DFT results

wurtzite aluminum nitride, Sc at the Al position adjacent to O at the N position (ScAl–ON), charge state -1 | DFT (r2SCAN) | QTAIM charge of a single N atom 3.4 Å away from the defect centre -2.43 e | average partial charge from Bader analysis of 2 nitrogen atoms 3.5 Å away from the defect center -2.40 e | average partial charge from Bader analysis of 2 aluminum atoms 3.7 Å away from the defect center 2.40 e | QTAIM charge of a single N atom 4.5 Å away from the defect centre -2.39 e
clean C54-TiSi2(001) slab, N atom (in C6H18HfN3; bonded to 2 C and Hf, and to Ti of the surface; one of 2 alike) of reacted HfCp(NMe2)3 (split into C6H18HfN3 (on Si and Ti) and C5H5 (on Ti)), adsorbed at an areal density of 0.64/nm² | r2SCAN on r2SCAN+rVV10 geometries (remark: the thin slab distorts; the surface is metastable, as it has a lower form; other products may be lower) | Q_Bader of N (ground state) -1.30 e | QTAIM charge of N in the presence of the core hole, including the hole's charge -1.22 e | ΔN_Bader of the adsorbate (core-hole state minus ground state, overestimates charge transfer) 0.63 | range (max − min) of N 1s shifts over like atoms in the initial-state approximation 0.10 eV
clean W(110) surface, N atom (bonded to 2 C and Ti) of intact adsorbed Ti(NMe2)4, adsorbed at an areal density of 0.88/nm² | r2SCAN on r2SCAN+rVV10 geometries (remark: at best metastable, as a reacted form is lower; the hole is probably overscreened in this small cell; a charge-transfer final state, so the main line may lie higher) | QTAIM charge of N in the presence of the core hole, including the hole's charge -1.18 e | ΔN_Bader of the adsorbate (core-hole state minus ground state, overestimates charge transfer) 0.77
hexagonal boron nitride, H interstitial adjacent to O at the N position (H(i)–O(N)), at the measured lattice, charge 0, atom: N with 3 B at 1.42 to 1.49 Å, 2.3 Å from the defect | DFT (r2SCAN) | QTAIM atomic charge of N in the ground state -2.21 e | N Bader charge variation ΔQ with respect to the perfect lattice 0.01 e
beta-Si3N4 [P63/m], Hf on Si's site next to P on Si's site, charge -3 | DFT (r2SCAN) | QTAIM charge of a single N atom 1.8 Å away from the defect centre -2.03 e | QTAIM charge of a single N atom 2.0 Å away from the defect centre -2.21 e | average partial charge from Bader analysis of 2 nitrogen atoms 2.4 Å away from the defect center -2.18 e | QTAIM charge of a single Si atom 2.7 Å away from the defect centre 3.07 e | QTAIM charge of a single N atom 2.7 Å away from the defect centre -2.17 e | QTAIM charge of a single Si atom 2.8 Å away from the defect centre 3.06 e
tetragonal niobium trialuminide [I4/mmm], N interstitial (N(i)), N at its preferred site, with 5 Al and 1 Nb in its coordination shell | DFT (r2SCAN) | QTAIM atomic charge q(N) -2.67 e | Bader atomic volume of nitrogen 14.0 Å³
TaN(100) (cubic, clean, distorted), surface N atom (bonded to 4 Ta, and to Si of the adsorbate; 0.3 Å above the adsorbate-free surface's top heavy atom) beside reacted SiH3Cl (split into SiH2 (on N and Ta), H (on Ta) and Cl (on Ta)), adsorbed at an areal density of 0.65/nm² | r2SCAN on r2SCAN+rVV10 geometries (remark: the thin slab distorts; the surface is metastable, as it has a lower form; other products may be lower) | Q_Bader of N (ground state) -1.83 e | QTAIM charge of N in the presence of the core hole, including the hole's charge -1.52 e
orthorhombic Hf0.5Zr0.5O2 between TiN(111) electrodes with 5.6 more O per nm², N atom (bonded to 5 Ti at 1.98 to 2.12 Å; 2.2 Å from the defect's centre; 1.0 Å into the electrode from the electrode's outer plane that the polarization points towards) at a Ti vacancy (2.3 Å into the electrode from the electrode's outer plane that the polarization points towards) in a stack | DFT (r2SCAN) (remark: one small model of the interface; the oxide has a head-to-head domain wall) | topological (Bader) charge of N in the ground state -1.74 e
wurtzite gallium nitride, F at the N position adjacent to Cd at the Ga position (FN–CdGa), charge state -1 | DFT (r2SCAN) | QTAIM charge of a single N atom 3.7 Å away from the defect centre -1.62 e | QTAIM charge of a single Ga atom 3.7 Å away from the defect centre 1.61 e | QTAIM charge of a single Ga atom 4.2 Å away from the defect centre 1.61 e
clean monoclinic HfO2(-111) surface, N atom (bonded to 2 C and Zr; one of 2 alike) of intact adsorbed Zr(NMe2)4, adsorbed at an areal density of 0.76/nm² | r2SCAN on r2SCAN+rVV10 geometries | Q_Bader of N (ground state) -1.28 e | QTAIM charge of N in the presence of the core hole, including the hole's charge -1.20 e | ΔN_Bader of the adsorbate (core-hole state minus ground state, overestimates charge transfer) 0.18 | range (max − min) of N 1s shifts over like atoms in the initial-state approximation 0.27 eV
Ru(0001)-p(2×2)-O (θ = 1/4, hcp sites), N atom (bonded to 2 C and Si, and to Ru of the surface) of intact adsorbed SiH2(NEt2)2, adsorbed at an areal density of 0.57/nm² | r2SCAN on r2SCAN+rVV10 geometries (remark: partly dissociated, with a bond stretched by over 18%; at best metastable, as a reacted form is lower; a bond of the surface opens) | Q_Bader of N (ground state) -1.38 e | QTAIM charge of N in the presence of the core hole, including the hole's charge -1.29 e | ΔN_Bader of the adsorbate (core-hole state minus ground state, overestimates charge transfer) 0.64
bare anatase TiO2(101), N atom (bonded to N, and to Ti of the surface) of intact adsorbed N2O, coverage 0.86 per nm² | r2SCAN on r2SCAN+rVV10 geometries (remark: less sure, as electrons probably drifted into a level that the hole pulls down) | QTAIM charge of N in the presence of the core hole, including the hole's charge -0.25 e | ΔN_Bader of the adsorbate (core-hole state minus ground state, overestimates charge transfer) 0.23
hydroxylated α-Al2O3 (0001) facet with bridge-bonded OH at a surface concentration of 15.3/nm², N atom (in C12H29N3Ta; bonded to C and Ta) of the adsorbed product of the step O-H* + Ta(NtBu)(NEt2)3 → O-Ta(NtBu)(NEt2)2* + HNEt2, adsorbed at an areal density of 0.73/nm² | r2SCAN on r2SCAN+rVV10 geometries (remark: the product may have lower forms) | Q_Bader of N (ground state) -1.27 e | QTAIM charge of N in the presence of the core hole, including the hole's charge -1.15 e | ΔN_Bader of the adsorbate (core-hole state minus ground state, overestimates charge transfer) 0.20